First-principles data

Q: What does r2SCAN give for Li7NpO6 in R3?
A: The in-plane (ab) hole effective mass is 14 m_e.

Task: estimate the r2SCAN result for AgPdRhO₄ in Imma, orthorhombic.
Answer: hole eff. mass (c direction) 1.2 m_e, effective hole mass parallel to b 2.1 m_e and mh* along a 6.1 m_e

Task: estimate the r2SCAN result for K₂RuO₂F₄ in C2/m, monoclinic.
Answer: effective hole mass parallel to b 4.3 m_e and hole eff. mass (c direction) 47 m_e

Experiment gives TiO2 (anatase, I41/amd) a hole mass of 0.8 m_e (298 K) and a hole mass of 0.8 m_e.
Q: What does r2SCAN give for brookite titania in Pbca, orthorhombic?
A: The hole eff. mass (c direction) is 1.5 m_e, the effective hole mass parallel to b is 1.7 m_e and the mh* along a is 2.1 m_e.

Q: What does r2SCAN give for sodium pentafluoroantimonate in P2₁2₁2₁, orthorhombic?
A: The effective hole mass parallel to b is 5.5 m_e, the mh* along a is 8.7 m_e and the hole eff. mass (c direction) is 24 m_e.

Task: estimate the r2SCAN result for NaTlPtO4 in Imma.
Answer: effective hole mass parallel to b 1.5 m_e, hole eff. mass (c direction) 1.6 m_e and mh* along a 2.4 m_e

Task: estimate the r2SCAN result for AgHg₄F₁₀ in C2/m, monoclinic.
Answer: effective hole mass parallel to b 1.5 m_e

Task: estimate the r2SCAN+U result for U₆O₁₁ in Cm, monoclinic.
Answer: effective hole mass parallel to b 7.5 m_e and hole mass 4° off the a-axis 19 m_e

Task: estimate the r2SCAN+rVV10 result for RbTlGeI₄ in I4mm, tetragonal.
Answer: in-plane (ab) hole effective mass 0.071 m_e

Task: estimate the r2SCAN+rVV10 result for potassium calcium bromide in Cmcm, orthorhombic.
Answer: hole eff. mass (c direction) 2.0 m_e, effective hole mass parallel to b 2.3 m_e and mh* along a 2.8 m_e

Task: estimate the r2SCAN+U result for Ra2MnPaO6 in I4/mmm.
Answer: in-plane (ab) hole effective mass 4.1 m_e and hole eff. mass (c direction) 0.52 m_e

Task: estimate the r2SCAN+rVV10 result for KCrP₂SeS₆ in C2, monoclinic.
Answer: hole effective mass at 3° from [101] 1.7 m_e, effective hole mass parallel to b 9.5 m_e and hole effective mass at 21° from [101̄] 15 m_e

Task: estimate the r2SCAN result for Ti₃Pt₄As₄ in I4̄2m, tetragonal.
Answer: in-plane (ab) hole effective mass 0.92 m_e and hole eff. mass (c direction) 0.99 m_e

Q: What does r2SCAN+rVV10 give for Tl4HoTm3S8 in R-3m?
A: The in-plane (ab) hole effective mass is 0.65 m_e and the hole eff. mass (c direction) is 0.19 m_e.

Q: What does r2SCAN+rVV10 give for LaZn₃As₃ in P6₃/m, hexagonal?
A: The in-plane (ab) hole effective mass is 0.57 m_e and the hole eff. mass (c direction) is 0.13 m_e.

Task: estimate the r2SCAN+rVV10 result for C₁₅H₁₇BrO₃S in P1̄, triclinic.
Answer: mh* (2° from b) 2.4 m_e

Task: estimate the r2SCAN+rVV10 result for AuVO₄ in Cc, monoclinic.
Answer: hole mass 4° off the a-axis 1.2 m_e, effective hole mass parallel to b 4.6 m_e and effective hole mass along a direction tilted 4° from the normal to the a–b plane 7.6 m_e

Q: What does r2SCAN+rVV10 give for Na₃La₂NdTe₆ in C2/m, monoclinic?
A: The hole effective mass perpendicular to the ab plane is 0.55 m_e, the effective hole mass parallel to b is 1.5 m_e and the mh* along a is 1.5 m_e.

Q: What does r2SCAN give for cuspidine-type Gd₄Ga₂O₉?
A: The hole effective mass at 15° from the normal to the bc plane is 1.4 m_e, the hole effective mass at 15° from the c axis is 8.8 m_e and the effective hole mass parallel to b is 9.0 m_e.

Q: What does r2SCAN+U+rVV10 give for KMnSn₂Cl₈ in P1̄, triclinic?
A: The hole effective mass at 21° from [111̄] is 0.96 m_e, the hole effective mass at 22° from the normal to the ac plane is 1.5 m_e and the hole mass 12° off the a-axis is 5.1 m_e.

Task: estimate the r2SCAN result for RbNdSi(CN₂)₄ in I4̄, tetragonal.
Answer: in-plane (ab) hole effective mass 3.2 m_e and hole eff. mass (c direction) 11 m_e

Task: estimate the r2SCAN+rVV10 result for Rb₂KAs₂Cl₉ in P321, trigonal.
Answer: in-plane (ab) hole effective mass 2.3 m_e and hole eff. mass (c direction) 0.54 m_e

Task: estimate the r2SCAN+rVV10 result for Na₃Pm₃HfS₈ in R3̄m, rhombohedral.
Answer: in-plane (ab) hole effective mass 1.3 m_e and hole eff. mass (c direction) 1.2 m_e

Q: What does r2SCAN+U give for Cu₃Fe₂(SeO₃)₆ in P2₁/c, monoclinic?
A: The effective hole mass parallel to b is 17 m_e and the hole eff. mass (c direction) is 50 m_e.

Task: estimate the r2SCAN+rVV10 result for RbHg₃Cl₇ in C2/m, monoclinic.
Answer: effective hole mass parallel to b 0.97 m_e, hole effective mass at 13° from [101̄] 2.3 m_e and hole effective mass at 4° from [101] 4.5 m_e

Task: estimate the r2SCAN result for Na₂Cu₂ZrS₄ in C2/m, monoclinic.
Answer: effective hole mass parallel to b 0.35 m_e, mh* along a 1.6 m_e and hole effective mass perpendicular to the ab plane 13 m_e

Task: estimate the r2SCAN+U result for MnVCl₄ in Imma, orthorhombic.
Answer: mh* along a 8.5 m_e, effective hole mass parallel to b 17 m_e and hole eff. mass (c direction) 30 m_e

Q: What does r2SCAN give for KCd₂RhF₈ in P2/m, monoclinic?
A: The hole eff. mass (c direction) is 7.8 m_e and the effective hole mass parallel to b is 40 m_e.

Q: What does r2SCAN+U give for Mg₆NiCrO₈ in P4/mmm, tetragonal?
A: The in-plane (ab) hole effective mass is 8.2 m_e and the hole eff. mass (c direction) is 0.44 m_e.

Q: What does r2SCAN+U+rVV10 give for Rb3PbCr2Cl9 in C2?
A: The effective hole mass parallel to b is 1.3 m_e, the effective hole mass along a direction tilted 8° from the normal to the a–b plane is 1.4 m_e and the hole mass 8° off the a-axis is 3.0 m_e.

Q: What does r2SCAN give for K₃Ba₂PaO₆ in C2/m, monoclinic?
A: The effective hole mass parallel to b is 3.2 m_e, the hole mass 7° off the a-axis is 3.7 m_e and the effective hole mass along a direction tilted 7° from the normal to the a–b plane is 8.2 m_e.

Task: estimate the r2SCAN result for NaLiCdF₄ in Imma, orthorhombic.
Answer: hole eff. mass (c direction) 2.6 m_e, effective hole mass parallel to b 5.1 m_e and mh* along a 8.0 m_e